* monoclinic ZrO2 [P2_1/c], H interstitial (H_i), charge -1: r2SCAN meta-GGA q_Bader(O) for one atom 2.6 Å from the defect center (higher of 2 distinct values at this distance) -1.30 e, O Bader charge (one atom, 2.9 Å from the defect center) -1.31 e, Zr Bader charge (one atom, 3.1 Å from the defect center) 2.65 e, q_Bader(Zr) averaged over 2 atoms 3.2 Å from the defect center 2.66 e, O Bader charge (one atom, 3.6 Å from the defect center) -1.29 e, O Bader charge (one atom, 3.9 Å from the defect center) -1.35 e
* ZrN [Fm-3m], free-standing 0.49 nm thick (110) film, 3 atomic layers: PBEsol on rescaled r²SCAN geometries (remark: this method missed its lab check on elements' work functions) WF 3.33 eV
* thermal ALD of Mo on Mo(110) from MoOCl3, then H2, doses: 10 Pa for 2 s then 100 Pa for 10 s, with 5 s purges: a mean-field microkinetic model on RPBE//rev-vdW-DF2 (worse than guessing on published processes) (remark: this model missed its lab check; saturation is unsure, as dense layers rebuild the surface; self-limited growth) net per-cycle Mo growth at 300 °C 0.17 atoms/nm²
* zinc blende GaN co-doped with 8.33% Li and 8.33% Nb on the cation sites, stress-free, one quasi-random Ga40Li4Nb4N48 cell: r²SCAN+rVV10 unit-cell volume per cation site 23.12 Å^3
* P42/nmc tetragonal Hf0.5Zr0.5O2, Mg on 3.12% of cation sites, compensating O vacancies on 1.56% of O sites, clamped to the polar phase's (001) plane at -1% biaxial strain, in its own lowest orientation, one quasi-random Zr16Hf15MgO63 cell: r2SCAN meta-GGA (remark: not checked against measurements) mean high-frequency relative permittivity 4.84
* HCOO on Ir(111), 1.03 nm² cell: rev-vdW-DF2 E_f/adsorbate (mean) at 8.7 per nm², gas references H2O, CH4 and H2 1.36 eV, E_f/adsorbate (mean) at 9.7 per nm², gas references H2O, CH4 and H2 1.64 eV
* In-Ga-Zn oxide (amorphous, 3:1:1 metal atomic ratio), O atom (of a hydroxyl; neighbours In at 2.20 Å (which has 6 O), In at 2.24 Å (6 O); H at 0.970 Å; 0.97 Å from the defect) at interstitial H (charge -1; as a hydroxyl; nearest metals In at 2.6 Å, In at 2.6 Å, In at 3.2 Å, Ga at 3.3 Å and Zn at 3.7 Å): LAK on r²SCAN geometries (remark: such values missed their lab check; a learned potential made the glass; metals trap two of the electrons, and in HSE06 such forms are almost never as stable as charge +1; the sign means little, as η is near 1) C_Q(¹⁷O) -6.83 MHz, electric field gradient asymmetry parameter 0.77
* In-Ga-Zn oxide (amorphous, 1:3:2 metal atomic ratio), O atom (bonded to 2 In and 1 Zn at 1.99 to 2.09 Å), defect-free, quenched sample 2: LAK on r²SCAN geometries (remark: such values missed their lab check; a learned potential made the glass) C_Q(¹⁷O) 5.71 MHz
* Cl/c-TaN(100) (cubic phase) with 7.8 Cl atoms nm⁻² adsorbed on the originally clean surface, reaction Cl(g) → Cl(surface), 0.77 nm² cell: r²SCAN+rVV10 (remark: not checked against measurements; r2SCAN+rVV10's magnetism here may be an artefact; the starting surface has a lower form) coverage-averaged reaction energy, 0 → this coverage -4.12 eV
* gaseous Hf(NHMe)(OMe)3, name: trimethoxo(methylamido)hafnium: r²SCAN-D4//ωB97X-D3(BJ) (remark: not checked against measurements; the ion is at best metastable) electron affinity (adiabatic) -0.45 eV, anion vertical electron detachment energy (VEDE) 0.51 eV
* β-SiC, Si-site K (K_Si), charge +1, 2 unpaired electrons, no free-carrier scattering: r²SCAN + T-matrix and Boltzmann transport (remark: this method missed its lab check on dopants that give free carriers; the defect's scattering is probably a little low; leaves out scattering by the defect's spin or reorientation; may not be converged in the phonon mesh) defect density threshold for 10% suppression of κph at T = 300 K 2.2e+18 per cm³, defect density threshold for 50% suppression of κph at T = 300 K 5.6e+19 per cm³
* amorphous Si3N4 with 4.3 NH2 and 4.3 NH per nm², carrying the product of RuO4 → RuO4* (with new covalent bonds), reaction RuO2(μ-O)2* + H2 → RuHO(OH)(μ-O)2*, 1.16 nm² cell: r²SCAN+rVV10 (remark: not checked against measurements; a spin crossing wasn't calculated; its edge-sharing tetrahedra may be unusually reactive; one patch of a glass that a learned potential made; the precursor's own reaction is doubtful; the slab has a lower form) Ea from the adsorbed state 0.85 eV, ETS − E(separated reactants) 0.76 eV
* In-Ga-Zn oxide (amorphous, 1:3:6 metal atomic ratio), O atom (neighbours Ga at 1.85 Å (which has 4 O), Ga at 1.86 Å (3 O), Zn at 1.89 Å (4 O); 3.05 Å from the defect) at an O vacancy holding one H (charge 0; as H on metal; the missing O was bonded to 2 Ga and 2 Zn; nearest metals Zn at 1.8 Å, Zn at 2.2 Å, Ga at 2.7 Å, Ga at 3.1 Å and Ga at 3.4 Å): r2SCAN meta-GGA (remark: not checked against measurements; a learned potential made the glass; this form is never the stable one in HSE06) one-third of the trace of the ¹⁷O hyperfine tensor -84.0 MHz, ¹⁷O hyperfine principal value (smallest in magnitude) -72.0 MHz, ¹⁷O hyperfine tensor eigenvalue of second-largest magnitude -72.0 MHz, ¹⁷O hyperfine tensor eigenvalue of greatest magnitude -108 MHz
* SrPdIn4 [Cmcm], r2SCAN structure, axes a < c < b: LAK average Fermi velocity 8.91 ×10⁵ m/s
* Ta [Im-3m], vacancy-mediated migration of Co, on Ta's site, paired with a vacancy of Ta: optB86b-vdW on r²SCAN geometries (remark: not checked against measurements) migration barrier in all three dimensions 1.51 eV, highest saddle-point energy for solute jumps, relative to the most stable solute–vacancy pair 1.51 eV, vacancy–solute binding energy, positive for attraction 0.39 eV
* gas-phase reaction Nb(NtBu)Me3 → Nb(NtBu)Me2 + Me: CCSD(T)//PBE0-D3(BJ) (remark: not checked against measurements) bond dissociation enthalpy (BDE) at 298 K 304.8 kJ/mol